At the DFT-r2SCAN level, germanium hopping between interstitial positions in hexagonal ZrB$_2$ in #191 shows a magnetic moment of Ge (in the lowest state) of 0 μB, a relaxation volume (in the lowest state) of 23.8 Å³, a shortest Ge-B distance (in the lowest state) of 2.05 Å and a shortest Ge-Zr distance (in the lowest state) of 2.63 Å.
According to DFT-r2SCAN, Ge migration by the vacancy mechanism in TiC in Fm-3m (on C's site, paired with a vacancy of C) has a magnetic moment of Ge (in the lowest state) of 0 μB, a relaxation volume (in the lowest state) of 13.3 Å³ and a shortest Ge-Ti distance (in the lowest state) of 2.33 Å.